Q: What does MACE-MPA-0 (machine-learned potential) give for orthorhombic Pb₂GeSiO₈ [Cmm2]?
A: The G_Hill is 78.92 GPa, the VRH Young's modulus is 202.6 GPa, the νH is 0.283, the aggregate compressional wave velocity VP is 5.828 km s⁻¹, the aggregate shear-wave velocity VS is 3.204 km s⁻¹ and the Debye temperature from elastic constants is 470.1 K.

Task: estimate the PBE0@PBE result for CuAu-ordered Ga₂AsP (-3% isotropic strain within the (001) plane).
Answer: calculated Eg (direct) 2.774 eV
As measured, GaP0.5As0.5 (alloy, F-43m) has a smallest direct gap of 2.04 eV (polycrystal, 1e+17 carriers per cm³, 300 K, electroreflectance).

Q: What does MACE-MPA-0 (machine-learned potential) give for NdIr3B2 [P6/mmm] (+1.2% uniaxial strain along [11-20])?
A: The volume is 13.9 Å³ per atom.

Q: What does PET-MAD-S 1.6 (machine-learned potential) give for hexagonal AlNbTiC [P6̄m2] (P6̄m2 ordering, 33% unlike pairs)?
A: The volume is 14.1 Å³ per atom.

Q: What does r²SCAN give for orthorhombic Cu₂CsCl₃ [Cmcm] (+1.6% isotropic strain within the (001) plane) (remark: doubtful)?
A: The directionally averaged hole effective mass (harmonic mean) is 4.225 m0.

Task: estimate the MACE-MPA-0+D3(BJ) (machine-learned potential) result for trigonal In₂ScLaO₆ [P3̄m1].
Answer: volume 14.4 Å³ per atom

Task: estimate the PBE+rVV10L result for a 2D sheet of MoWTe₄ (biaxially strained in plane by -1.2%).
Answer: valence band maximum below the vacuum level 4.78 eV

Task: estimate the PBE+D3(BJ) result for Janus SnSSe (at p = 2 GPa) (remark: doubtful).
Answer: mean clamped-ion dielectric constant 11.66